Calculated properties

Within r2SCAN+rVV10, polar orthorhombic (Pca21) Hf0.5Zr0.5O2 with Y on 6.25% of the cation sites and compensating vacancies on 1.56% of the O sites (stress-free, one quasi-random Hf15Zr15Y2O63 cell) is found to have a mass density ρ of 8.018 g/cm³ and an effective IR-active phonon frequency of 304 cm⁻¹.

Within RPBE//r2SCAN+rVV10, initially bare amorphous InGaZnO4, after adsorbing 6.0 HCl per nm² (1.16 nm² cell) (remark: a rebuilt layer, which a real surface needn't reach; one patch of a glass that a learned potential made) is found to have a ΔE_vac vs. the unmodified surface (referenced to the potential deep in the slab) of 0.37 eV.

Within r2SCAN with spin–orbit coupling, FeSi-type PdAl (remark: not checked against measurements) is found to have a squared intraband plasma frequency in energy units, ħ²ω_p² of 17.3 eV².

Within r2SCAN+rVV10//rev-vdW-DF2, the splitting of surface-bound BO into adsorbed boron and oxygen atoms on Si-terminated TaSi2(10-12) (remark: the same calculation in rev-vdW-DF2 missed its lab check) is found to have a forward activation barrier from the adsorbed reactant of 0.79 eV.

Rhodium on a lattice site in diamond cubic Si (μ_tot(q = 0) = 1 μB, μ_tot(q = -1) = 0 μB) was studied in r2SCAN + one-dimensional multiphonon theory with HSE06 coupling (remark: such values missed their lab check badly, and real capture can be far faster), where its direct multiphonon electron capture cross-section at 300 K, charge state 0 equals 3.4e-16 cm².

Within optB88-vdW//r2SCAN+rVV10, the reaction Mo(NMe2)4 → Mo(NMe2)3* + NMe2* (Mo(NMe2)4 = tetrakis(dimethylamido)molybdenum) on pristine Mo(110) (A = 1.12 nm² per cell) (remark: r2SCAN+rVV10 missed its lab check on barriers; a higher saddle may lie on the way; other bonds change too) is found to have a transition-state energy referenced to the reactants at infinite separation of -3.83 eV.

The etch step *AlF + *F → AlF2(g) (the Al is an adatom, and takes F from the terrace) on RuAl(110) with 4.0 F per nm² on its terrace (1.00 nm² cell) was studied in r2SCAN+rVV10 (remark: r2SCAN+rVV10's magnetism here may be an artefact), where its Bader charge on the reacting Ru atom in the transition state equals -1.70 e, its Bader charge on the reacting Al atom in the transition state equals 2.00 e and its Bader charge on the reacting F atom in the transition state equals -0.89 e.

Within PBEsol (partly with r2SCAN force constants) + T-matrix and Boltzmann transport, H on C's site in C in Fd-3m (charge -1, 2 unpaired electrons, H relaxed off the site, no free-carrier scattering, 1e20 defects/cm³) (remark: the same calculation in r2SCAN missed its lab check on dopants that give free carriers; leaves out scattering by the defect's spin or reorientation; from a small supercell, whose images affect the defect strongly) is found to have a phononic thermal conductivity k_ph at 200 K of 1630 W m-1 K-1, a phononic thermal conductivity k_ph at 400 K of 617 W m-1 K-1 and a phononic thermal conductivity k_ph at 600 K of 477 W m-1 K-1.